Simulation summary

With r2SCAN+rVV10, we obtain for monoclinic P21/c Hf0.5Zr0.5O2 co-doped with Al (9.38%) and P (9.38%) on the cation sublattice (stress-free, one quasi-random Hf13Zr13Al3P3O64 cell) (remark: not checked against measurements) a minimum pseudocubic lattice parameter of 5.042 Å, an intermediate-length cell edge in the pseudocubic setting of 5.146 Å and a max(a_pc, b_pc, c_pc) of 5.337 Å.
Calculations on antipolar ZrO2 (orthorhombic, Pbca, No. 61) with cation-site occupancies of 6.25% La and 6.25% Al and a compensating O-site vacancy fraction of 3.12% (stress-free, one quasi-random Zr28La2Al2O62 cell) with LDA (remark: not checked against measurements) yield a minimum pseudocubic lattice parameter of 5.029 Å, an intermediate-length cell edge in the pseudocubic setting of 5.070 Å and a max(a_pc, b_pc, c_pc) of 5.159 Å.
Calculations on antipolar Pbca-Hf0.5Zr0.5O2 with 6.25% of the host cations replaced by gadolinium and 1.56% of the oxygen sites left vacant to compensate (clamped to the polar phase's (001) plane at -1% biaxial strain, in its own lowest orientation, one quasi-random Hf15Zr15Gd2O63 cell) with LDA (remark: not checked against measurements) yield a minimum pseudocubic lattice parameter of 4.965 Å, an intermediate-length cell edge in the pseudocubic setting of 5.073 Å and a max(a_pc, b_pc, c_pc) of 5.161 Å.
With LDA, we obtain for HfO2 in the antipolar orthorhombic phase, space group Pbca (No. 61) (clamped to the polar phase's (011) plane at -1% biaxial strain, in its own lowest orientation) (remark: not checked against measurements) a minimum pseudocubic lattice parameter of 4.953 Å, an intermediate-length cell edge in the pseudocubic setting of 4.998 Å and a max(a_pc, b_pc, c_pc) of 5.131 Å.
Calculations on 6.25 cat.% Ga + 6.25 cat.% Sc co-doped tetragonal Hf0.5Zr0.5O2 (P42/nmc) with compensating O vacancies on 3.12% of O sites (stress-free, one quasi-random Hf14Zr14Ga2Sc2O62 cell) with r2SCAN (remark: not checked against measurements) yield a minimum pseudocubic lattice parameter of 5.074 Å, an intermediate-length cell edge in the pseudocubic setting of 5.097 Å and a max(a_pc, b_pc, c_pc) of 5.098 Å.
With LDA, we obtain for Hf0.5Zr0.5O2 in the monoclinic P21/c phase with cation-site fractions of 6.25% La and 3.12% Si and a compensating O-site vacancy fraction of 1.56% (stress-free, one quasi-random Zr15Hf14La2SiO63 cell) (remark: not checked against measurements) a minimum pseudocubic lattice parameter of 5.118 Å, an intermediate-length cell edge in the pseudocubic setting of 5.180 Å and a max(a_pc, b_pc, c_pc) of 5.255 Å.
Calculations on t-Hf0.5Zr0.5O2:Yb (P42/nmc) with 18.8% Yb on the cation sublattice and 4.69% charge-compensating V_O on the O sublattice (stress-free, one quasi-random Hf13Zr13Yb6O61 cell) with LDA (remark: not checked against measurements; nearer to cubic than to tetragonal) yield a minimum pseudocubic lattice parameter of 5.057 Å, an intermediate-length cell edge in the pseudocubic setting of 5.063 Å and a max(a_pc, b_pc, c_pc) of 5.066 Å.
Calculations on the non-polar Pbcn phase of HfO2 with 6.25% of the cations replaced by Co and 3.12% of the O sites vacant for charge compensation (stress-free, one quasi-random Hf30Co2O62 cell) with PBEsol (remark: not checked against measurements) yield a minimum pseudocubic lattice parameter of 4.898 Å, an intermediate-length cell edge in the pseudocubic setting of 5.201 Å and a max(a_pc, b_pc, c_pc) of 5.703 Å.
With r2SCAN+rVV10, we obtain for Gd-doped m-HfO2 (P21/c), 6.25 cat% Gd, with 1.56% compensating O vacancies (clamped to the polar phase's (001) plane at +1% biaxial strain, in its own lowest orientation, one quasi-random Hf30Gd2O63 cell) (remark: not checked against measurements) a minimum pseudocubic lattice parameter of 5.087 Å, an intermediate-length cell edge in the pseudocubic setting of 5.244 Å and a max(a_pc, b_pc, c_pc) of 5.303 Å.
Calculations on 12.5 cat.% Y + 6.25 cat.% Ti co-doped tetragonal HfO2 (P42/nmc) with compensating O vacancies on 3.12% of O sites (stress-free, one quasi-random Hf26Y4Ti2O62 cell) with r2SCAN (remark: not checked against measurements; the tetragonal cell is distorted, and is tetragonal only on average) yield a minimum pseudocubic lattice parameter of 5.086 Å, an intermediate-length cell edge in the pseudocubic setting of 5.125 Å and a max(a_pc, b_pc, c_pc) of 5.132 Å.
With r2SCAN, we obtain for orthorhombic antipolar ZrO2 (space group No. 61, Pbca) containing lanthanum on 12.5% and niobium on 12.5% of its cation sites (stress-free, one quasi-random Zr24La4Nb4O64 cell) (remark: not checked against measurements) a minimum pseudocubic lattice parameter of 5.109 Å, an intermediate-length cell edge in the pseudocubic setting of 5.163 Å and a max(a_pc, b_pc, c_pc) of 5.308 Å.
With r2SCAN+rVV10, we obtain for monoclinic Hf0.25Zr0.75O2, space group P21/c (stress-free, one quasi-random Zr24Hf8O64 cell) a minimum pseudocubic lattice parameter of 5.118 Å, an intermediate-length cell edge in the pseudocubic setting of 5.220 Å and a max(a_pc, b_pc, c_pc) of 5.282 Å.
With PBEsol, we obtain for Ce-doped tetragonal HfO2 (P42/nmc) with 6.25% of the cation sites substituted (clamped to the polar phase's (111) plane at +3% biaxial strain, in its own lowest orientation, one quasi-random Hf30Ce2O64 cell) (remark: not checked against measurements; the tetragonal cell is distorted, and is tetragonal only on average) a minimum pseudocubic lattice parameter of 5.099 Å, an intermediate-length cell edge in the pseudocubic setting of 5.136 Å and a max(a_pc, b_pc, c_pc) of 5.238 Å.
With PBEsol, we obtain for monoclinic P21/c ZrO2 co-doped with Y (6.25%) and Nb (6.25%) on the cation sublattice (clamped to the polar phase's (001) plane at -2% biaxial strain, in its own lowest orientation, one quasi-random Zr28Y2Nb2O64 cell) (remark: not checked against measurements) a minimum pseudocubic lattice parameter of 4.957 Å, an intermediate-length cell edge in the pseudocubic setting of 5.156 Å and a max(a_pc, b_pc, c_pc) of 5.378 Å.
Calculations on tetragonal (P42/nmc) HfO2 with uncompensated O vacancies on 3.12% of the O sites (clamped to the polar phase's (001) plane at 0% biaxial strain, in its own lowest orientation, Hf32O62 cell) with r2SCAN+rVV10 (remark: not checked against measurements) yield a minimum pseudocubic lattice parameter of 5.015 Å, an intermediate-length cell edge in the pseudocubic setting of 5.037 Å and a max(a_pc, b_pc, c_pc) of 5.230 Å.
With r2SCAN, we obtain for polar orthorhombic (Pca21) Hf0.5Zr0.5O2 with La on 6.25% of the cation sites and compensating vacancies on 1.56% of the O sites (clamped to the polar phase's (001) plane at -2% biaxial strain, in its own lowest orientation, one quasi-random Hf15Zr15La2O63 cell) (remark: not checked against measurements) a minimum pseudocubic lattice parameter of 4.976 Å, an intermediate-length cell edge in the pseudocubic setting of 5.192 Å and a max(a_pc, b_pc, c_pc) of 5.318 Å.
Calculations on t-phase ZrO2 (space group P42/nmc) with 9.38 cation% Y and 9.38 cation% V (stress-free, one quasi-random Zr26Y3V3O64 cell) with PBEsol (remark: not checked against measurements) yield a minimum pseudocubic lattice parameter of 5.084 Å, an intermediate-length cell edge in the pseudocubic setting of 5.112 Å and a max(a_pc, b_pc, c_pc) of 5.180 Å.
Calculations on t-phase HfO2 (space group P42/nmc) with 6.25 cation% Y and 6.25 cation% Nb (clamped to the polar phase's (001) plane at -2% biaxial strain, in its own lowest orientation, one quasi-random Hf28Y2Nb2O64 cell) with r2SCAN+rVV10 (remark: not checked against measurements; the tetragonal cell is distorted, and is tetragonal only on average) yield a minimum pseudocubic lattice parameter of 4.930 Å, an intermediate-length cell edge in the pseudocubic setting of 5.135 Å and a max(a_pc, b_pc, c_pc) of 5.254 Å.
Calculations on t-Hf0.5Zr0.5O2:Al (P42/nmc) with 12.5% Al on the cation sublattice and 3.12% charge-compensating V_O on the O sublattice (clamped to the polar phase's (111) plane at -2% biaxial strain, in its own lowest orientation, one quasi-random Hf14Zr14Al4O62 cell) with r2SCAN+rVV10 (remark: not checked against measurements; the tetragonal cell is distorted, and is tetragonal only on average) yield a minimum pseudocubic lattice parameter of 5.018 Å, an intermediate-length cell edge in the pseudocubic setting of 5.052 Å and a max(a_pc, b_pc, c_pc) of 5.133 Å.
With PBEsol, we obtain for aluminum and tantalum co-doped o-HfO2 (Pbcn), dopant contents 6.25% Al and 6.25% Ta of cation sites (stress-free, one quasi-random Hf28Al2Ta2O64 cell) (remark: not checked against measurements) a minimum pseudocubic lattice parameter of 4.870 Å, an intermediate-length cell edge in the pseudocubic setting of 5.159 Å and a max(a_pc, b_pc, c_pc) of 5.674 Å.
With LDA, we obtain for non-polar orthorhombic Hf0.75Zr0.25O2 (space group Pbcn) (stress-free, one quasi-random Hf24Zr8O64 cell) a minimum pseudocubic lattice parameter of 4.907 Å, an intermediate-length cell edge in the pseudocubic setting of 5.146 Å and a max(a_pc, b_pc, c_pc) of 5.629 Å.
Calculations on non-polar orthorhombic (Pbcn) HfO2 with Al on 3.12% of the cation sites, Gd on 3.12% of the cation sites and compensating vacancies on 1.56% of the O sites (stress-free, one quasi-random Hf30AlGdO63 cell) with r2SCAN (remark: not checked against measurements) yield a minimum pseudocubic lattice parameter of 4.935 Å, an intermediate-length cell edge in the pseudocubic setting of 5.210 Å and a max(a_pc, b_pc, c_pc) of 5.695 Å.
Calculations on monoclinic P21/c Hf0.5Zr0.5O2 co-doped with Al (12.5%) and Nb (12.5%) on the cation sublattice (stress-free, one quasi-random Hf12Zr12Al4Nb4O64 cell) with r2SCAN+rVV10 (remark: not checked against measurements) yield a minimum pseudocubic lattice parameter of 5.052 Å, an intermediate-length cell edge in the pseudocubic setting of 5.080 Å and a max(a_pc, b_pc, c_pc) of 5.295 Å.
Calculations on monoclinic P21/c HfO2 co-doped with Y (12.5%) and Ta (12.5%) on the cation sublattice (stress-free, one quasi-random Hf24Y4Ta4O64 cell) with r2SCAN+rVV10 (remark: not checked against measurements) yield a minimum pseudocubic lattice parameter of 5.106 Å, an intermediate-length cell edge in the pseudocubic setting of 5.210 Å and a max(a_pc, b_pc, c_pc) of 5.263 Å.
Calculations on antipolar ZrO2 (orthorhombic, Pbca, No. 61) with cation-site occupancies of 6.25% Gd and 6.25% Ga and a compensating O-site vacancy fraction of 3.12% (stress-free, one quasi-random Zr28Gd2Ga2O62 cell) with r2SCAN (remark: not checked against measurements) yield a minimum pseudocubic lattice parameter of 5.079 Å, an intermediate-length cell edge in the pseudocubic setting of 5.130 Å and a max(a_pc, b_pc, c_pc) of 5.226 Å.
Calculations on monoclinic (P21/c) Hf0.5Zr0.5O2 with Si on 3.12% of the cation sites and uncompensated vacancies on 1.56% of the O sites (stress-free, one quasi-random Zr16Hf15SiO63 cell) with HSE06 (remark: not checked against measurements) yield a minimum pseudocubic lattice parameter of 5.119 Å, an intermediate-length cell edge in the pseudocubic setting of 5.160 Å and a max(a_pc, b_pc, c_pc) of 5.320 Å.
With LDA, we obtain for Si-doped tetragonal Hf0.5Zr0.5O2 (P42/nmc) with 3.12% of the cation sites substituted (stress-free, one quasi-random Zr16Hf15SiO64 cell) (remark: not checked against measurements) a minimum pseudocubic lattice parameter of 5.013 Å, an intermediate-length cell edge in the pseudocubic setting of 5.017 Å and a max(a_pc, b_pc, c_pc) of 5.084 Å.
With r2SCAN+rVV10, we obtain for antipolar orthorhombic (Pbca) HfO2 with Ce on 12.5% of the cation sites, with the dopants filling adjacent cation planes in turn, normal to the polar phase's a axis (stress-free, Hf28Ce4O64 cell) a minimum pseudocubic lattice parameter of 5.048 Å, an intermediate-length cell edge in the pseudocubic setting of 5.094 Å and a max(a_pc, b_pc, c_pc) of 5.266 Å.
With PBEsol, we obtain for Mg-doped m-Hf0.5Zr0.5O2 (P21/c), 3.12 cat% Mg, with 1.56% compensating O vacancies (clamped to the polar phase's (111) plane at -1% biaxial strain, in its own lowest orientation, one quasi-random Zr16Hf15MgO63 cell) (remark: not checked against measurements; the monoclinic phase is strongly distorted) a minimum pseudocubic lattice parameter of 5.053 Å, an intermediate-length cell edge in the pseudocubic setting of 5.161 Å and a max(a_pc, b_pc, c_pc) of 5.359 Å.
Calculations on the tetragonal P42/nmc phase of HfO2 with Sn on 3.12% of the cation sublattice and charge-uncompensated vacancies on 3.12% of the O sublattice (stress-free, one quasi-random Hf31SnO62 cell) with PBEsol (remark: not checked against measurements; the tetragonal cell is distorted, and is tetragonal only on average; the atoms moved further after the cell was relaxed, which leaves some stress) yield a minimum pseudocubic lattice parameter of 5.052 Å, an intermediate-length cell edge in the pseudocubic setting of 5.072 Å and a max(a_pc, b_pc, c_pc) of 5.184 Å.
Calculations on tetragonal (P42/nmc) Hf0.5Zr0.5O2 with N on 1.56% of the anion sites and F on 1.56% of the anion sites (stress-free, one quasi-random Hf16Zr16O62NF cell) with HSE06 (remark: not checked against measurements; the tetragonal cell is distorted, and is tetragonal only on average) yield a minimum pseudocubic lattice parameter of 5.092 Å, an intermediate-length cell edge in the pseudocubic setting of 5.094 Å and a max(a_pc, b_pc, c_pc) of 5.240 Å.
Calculations on antipolar Pbca-ZrO2 with 6.25% of the host cations replaced by aluminum and 1.56% of the oxygen sites left vacant to compensate (clamped to the polar phase's (001) plane at +1% biaxial strain, in its own lowest orientation, one quasi-random Zr30Al2O63 cell) with r2SCAN+rVV10 (remark: not checked against measurements) yield a minimum pseudocubic lattice parameter of 4.978 Å, an intermediate-length cell edge in the pseudocubic setting of 5.094 Å and a max(a_pc, b_pc, c_pc) of 5.309 Å.